Compound  Space group  Case  Functional  Remark  Result
tetragonal Ag5GaAs  P4/mmm, #123  -  LDA  -  D(E) averaged from about 0.2 eV below to about 0.2 eV above EF 0.321 states/eV per atom
orthorhombic LaAuO2  Pnnm, #58  +1.5% equibiaxial strain in (010)  AM05  -  electron effective mass 0.42 mₑ
tetragonal KGdRu2O6  P4/mmm, #123  -  SevenNet-l3i5 (machine-learned potential)  without LO-TO splitting  maximum zone-center phonon frequency (no LO-TO splitting) 620 1/cm
monoclinic Cu4ZnHgGe2S2Se6  Cm, #8  -1.5% equibiaxial strain in (001)  SevenNet-l3i5+D3(BJ) (machine-learned potential)  -  strain energy 2.897 meV/atom; mean in-plane stress σ∥ (positive = tensile) -1.456 GPa